First-principles data

formula, space group, case, method, lowest zone-center optical phonon frequency (negative if imaginary) [cm-1]
fluorite-type AuIn₂, -, +1.6% uniaxial deformation along [111], r2SCAN meta-GGA, 113.3
rubidium lithium molybdenum fluoride Rb₂LiMoF₆, Fm-3m, -, DFT (PBEsol), 93.06
D022 VNi₃, -, "biaxial ε∥ = +0.75%, (001) plane", MEAM (force field), 151.9
CaTl2GeSe4, I-42m, -, DFT (PBEsol), 17.36